Simulation summary

Formula	Space group	Case	Theory	Remark	Result	experimental value
H2P2ZrO6	-	F substituting for O in a sheet, 1 in 18	HSE06	-	substitutional energy 2.56 eV	-
Sr2Cu3S4O	#44	-	PBEsol	-	mean density of states in a window of roughly ±0.4 eV centred on EF 0.515 states/eV per atom	-
Rh3Cu	#166	(11-20)-oriented surface, 13.3 Å film	PET-OMAD-S (machine-learned potential)	-	E_surf 2.48 J m⁻²	-
CuMn5S8	#216	neutral sulfur monovacancy (VS) (next to 1 Cu and 3 Mn), 28-atom cell	PBEsol	-	mean density of states in a window of roughly ±0.4 eV centred on EF 0.595 states/eV per atom; spin polarization near the Fermi level -29.48 %; net spin magnetisation per cell 12.7 μ_B; maximum site-projected spin moment 3.111 μ_B	-
orthorhombic MnAl6	-	palladium-on-manganese substitution (PdMn), 1 in 6	HSE06	-	substitutional energy -2.48 eV	-
Ba2ZrFeO6	#139	neutral oxygen monovacancy (VO), 30-atom cell, from the pure elements	HSE06	doubtful: it includes the strain energy of another functional's geometry	defect formation energy 0.06 eV	-
TaMoSe4	#51	-	HSE06+D3(BJ)	-	calculated bandgap 0.00 eV	-
YZr2Ni9	#123	-	LDA (VWN)	doubtful	mean density of states in a window of roughly ±0.4 eV centred on EF 0.428 states/eV per atom	-
SrReO3	#12	vanadium-on-rhenium substitution, 1 in 6	r2SCAN+D3(BJ)-ATM	-	calculated largest spacing between adjacent energy levels near the Fermi level 0.602 eV; calculated energy of the lowest unoccupied state relative to the highest occupied state 0.602 eV	-
Rh3Cu3S8	R-3m	-	mTASK	-	mean density of states in a window of roughly ±0.4 eV centred on EF 0.599 states/eV per atom	-
Fe2Co5Ge	Pbam	(100) surface, 4.9 Å film	PBEsol	-	total magnetic moment per atom 1.54 μB/atom	-
LiH3Se2O6	#1	neutral hydrogen monovacancy (VH) (site 2 of 3), 72-atom cell, from the pure elements	PBEsol	doubtful: it relaxed to a cell whose proportions differ from the given one's by over 8%	defect formation energy 2.82 eV	-
Hf2N (dihafnium nitride)	#164	(10-10)-oriented surface, 11.1 Å film	TM	-	calculated bandgap 0.00 eV	-
Ruddlesden-Popper Ba2SnO4	I4/mmm	Cu substituting for Sn, 1 in 5	PBEsol+DMFT	-	largest lasting magnetic moment of any d shell in the paramagnetic regime 0.422 μ_B; largest instantaneous d-shell moment m_inst 0.966 μ_B	-
stannite CZGS	-	silver-on-zinc substitution (AgZn), 1 in 5	r²SCAN	-	calculated largest spacing between adjacent energy levels near the Fermi level 0.868 eV; calculated energy of the lowest unoccupied state relative to the highest occupied state 0.000 eV	undoped Cu2ZnGeS4 (stannite, I-42m): band gap 2.25 eV (300 K, direct)
CaCo2As2	P4/nmm	(100) surface, 4.0 Å film	optPBE-vdW	-	work function Φ 3.93 eV	-